At the GGA-PBEsol level, MnNi₂Co (P3m1, #156) (remark: doubtful) shows a mean density of states in a window of roughly ±0.2 eV centred on EF of 1.449 states/eV per atom.

At the RPBE level, full-Heusler FeCo₂In (remark: doubtful) shows a mean density of states in a window of roughly ±0.2 eV centred on EF of 0.334 states/eV per atom and a spin polarization ratio near the Fermi energy of 21.69 %.

According to r2SCAN+rVV10, CdBeTiPb₂ (P4/nmm, #129) (remark: doubtful) has a mean density of states in a window of roughly ±0.2 eV centred on EF of 0.414 states/eV per atom.

According to WC, Ru₂Ni₂SiGe (P3m1, #156) (2.5 GPa) has a mean density of states in a window of roughly ±0.2 eV centred on EF of 0.653 states/eV per atom.

According to r²SCAN, a 2D sheet of TaWTe₄ has a mean density of states in a window of roughly ±0.2 eV centred on EF of 0.586 states/eV per atom.

At the WC level, KCdI₃ (Pm3̄m, #221) shows a mean density of states in a window of roughly ±0.2 eV centred on EF of 0.368 states/eV per atom.

At the GGA-PBE level, SrNi2As2 (P4/nmm) (remark: doubtful) shows a mean density of states in a window of roughly ±0.2 eV centred on EF of 0.615 states/eV per atom.

At the r²SCAN level, Zr3MoC4 (C2/m) (+1.5% uniaxial strain along [001]) shows a mean density of states in a window of roughly ±0.2 eV centred on EF of 0.350 states/eV per atom, a strain-induced change in total energy of 3.536 meV/atom and an applied uniaxial stress (σ > 0 for tension) of 6.299 GPa.

According to GGA-PBEsol, CoTi (Pm-3m) has a mean density of states in a window of roughly ±0.2 eV centred on EF of 1.009 states/eV per atom, a spin polarization ratio near the Fermi energy of 22.28 % and a largest atomic spin magnetic moment of 0.821 μB.

According to SCAN, GaAlNAs (Pmm2) (-3% uniaxial strain along [001], other dimensions held) has a mean density of states in a window of roughly ±0.2 eV centred on EF of 0.107 states/eV per atom.

At the DFT-LDA level, SbB₂N₃ (Fmm2, #42) shows a mean density of states in a window of roughly ±0.2 eV centred on EF of 0.069 states/eV per atom.

According to GGA-PBEsol, ZrTaNb₂N₄ (R3̄m, #166) has a mean density of states in a window of roughly ±0.2 eV centred on EF of 0.394 states/eV per atom.

At the SCAN level, CaCu₂Ge₂ (I4/mmm, #139) shows a mean density of states in a window of roughly ±0.2 eV centred on EF of 0.294 states/eV per atom.

At the r²SCAN level, RhIrAl₂ (P4/mmm, #123) (at the lattice parameters of RhCoAl₂) shows a mean density of states in a window of roughly ±0.2 eV centred on EF of 0.221 states/eV per atom and an avg. Fermi velocity vF of 4.827 10⁵ m/s.

At the WC+SOC level, Ag₃Cu₃Sn₂ (Pmm2, #25) (ε_biax = +2% in the (001) plane) shows a mean density of states in a window of roughly ±0.2 eV centred on EF of 0.268 states/eV per atom.

At the GGA-PBEsol level, tetragonal Mo₂N (ε_biax = +2% in the (001) plane) shows a mean density of states in a window of roughly ±0.2 eV centred on EF of 0.680 states/eV per atom, a strain-induced change in total energy of 14.10 meV/atom and an average in-plane stress (tensile positive) of 9.597 GPa.

According to PBE+SOC, WC-type TaN (ε_biax = +0.5% in the (0001) plane) has a mean density of states in a window of roughly ±0.2 eV centred on EF of 0.022 states/eV per atom.

At the GGA-PBEsol level, V2TaMoSi4 (Pmm2) shows a mean density of states in a window of roughly ±0.2 eV centred on EF of 0.615 states/eV per atom.

According to r²SCAN, Sn₂Si₃CGe₄ (Imm2, #44) (ε_biax = +1% in the (001) plane) has a mean density of states in a window of roughly ±0.2 eV centred on EF of 0.094 states/eV per atom, a strain-induced change in total energy of 1.839 meV/atom and an average in-plane stress (tensile positive) of 1.431 GPa.

At the LDA (VWN) level, AuCuSn₂ (P3̄m1, #164) (under uniaxial strain of -1.5% in the [0001] direction) shows a mean density of states in a window of roughly ±0.2 eV centred on EF of 0.320 states/eV per atom and an avg. Fermi velocity vF of 11.34 10⁵ m/s.

According to rSCAN, L12 LuGa₃ has a mean density of states in a window of roughly ±0.2 eV centred on EF of 0.358 states/eV per atom and an avg. Fermi velocity vF of 8.280 10⁵ m/s.

At the GGA-PBEsol level, BaCoPtAs₂ (I4̄m2, #119) (at the lattice parameters of BaCoNiAs₂) shows a mean density of states in a window of roughly ±0.2 eV centred on EF of 0.700 states/eV per atom and a spin polarization ratio near the Fermi energy of 13.25 %.

According to GGA-PBEsol, Ba₂TiNbO₆ (P4/mmm, #123) (at the lattice parameters of Ba₂HfNbO₆) has a mean density of states in a window of roughly ±0.2 eV centred on EF of 0.224 states/eV per atom.

According to WC, AlCu (R3̄m, #166) has a mean density of states in a window of roughly ±0.2 eV centred on EF of 0.323 states/eV per atom and an avg. Fermi velocity vF of 9.677 10⁵ m/s.

At the GGA-PBEsol level, a sheet of SnTiS2Se2 (on the lattice of SnGeS2Se2) shows a mean density of states in a window of roughly ±0.2 eV centred on EF of 0.266 states/eV per atom.

At the GGA-PBE level, Al (Im3̄m, #229) shows a mean density of states in a window of roughly ±0.2 eV centred on EF of 0.408 states/eV per atom and an avg. Fermi velocity vF of 16.29 10⁵ m/s.

At the revPBE level, ZrN (Fm3̄m, #225) (at the lattice parameters of NbN) shows a mean density of states in a window of roughly ±0.2 eV centred on EF of 0.302 states/eV per atom, an avg. Fermi velocity vF of 10.92 10⁵ m/s, a Hill shear modulus of 191.1 GPa, a polycrystalline Young's modulus (Hill) of 492.4 GPa, a stiffness matrix element C11 of 848.0 GPa and a stiffness matrix element C12 of 157.9 GPa. When unstrained ZrN (cubic rocksalt, Fm-3m) is measured, the shear modulus is 157 GPa. When unstrained ZrN (fcc, Fm-3m) is measured, the Young's modulus is 510 GPa. When unstrained ZrN (rock salt, Fm-3m) is measured, the C11 is 471 GPa and the C12 is 88 GPa.

According to GGA-PBEsol, MnFe₂CoB₂ (Cm, #8) has a mean density of states in a window of roughly ±0.2 eV centred on EF of 0.716 states/eV per atom, a spin polarization ratio near the Fermi energy of 2.68 % and a largest atomic spin magnetic moment of 1.764 μB.

According to GGA-PBEsol, Nb₆InPb (Pm3̄, #200) (biaxially strained by +3% in the (001) plane, cell otherwise fixed) has a mean density of states in a window of roughly ±0.2 eV centred on EF of 1.473 states/eV per atom, a strain-induced change in total energy of 32.92 meV/atom and an average in-plane stress (tensile positive) of 9.261 GPa.

At the GGA-PBE level, MnCdTe₂ (P3̄m1, #164) shows a mean density of states in a window of roughly ±0.2 eV centred on EF of 0.337 states/eV per atom, an avg. Fermi velocity vF of 3.730 10⁵ m/s and a largest atomic spin magnetic moment of 4.093 μB.

According to GGA-PBE, WHfO₄ (P6̄m2, #187) (remark: doubtful) has a mean density of states in a window of roughly ±0.2 eV centred on EF of 0.095 states/eV per atom.

According to rev-vdW-DF2, WVSe2Te2 (P3m1) (on the lattice of WMoSe2Te2) (remark: doubtful) has a mean density of states in a window of roughly ±0.2 eV centred on EF of 0.235 states/eV per atom and a spin polarization ratio near the Fermi energy of -35.29 %.